DFT (r2SCAN) gives Cr substituting for Mo at the unstable stacking fault for 1/2[11-1] slip on (112) in molybdenum [#229] a Bader charge on Cr at the site closest to the fault plane of 0.13 e, a nearest-neighbour distance of Cr at the site closest to the fault plane of 2.507 Å, a Bader charge of Cr far from the fault of 0.25 e, a Cr nearest-neighbour distance far from the fault plane of 2.70 Å and a relaxation volume far from the fault of -3.7 Å³.
DFT (r2SCAN) predicts that a Cr-on-Ni substitution (Cr_{Ni}) in Ni2Al3 [#164] has a q_Bader(Cr) of -0.84 e, a magnetic moment on the Cr atom of 3.19 μB, a V_rel of 8.4 Å³, a minimum Cr-Al distance of 2.48 Å and a minimum Cr-Ni distance of 2.68 Å.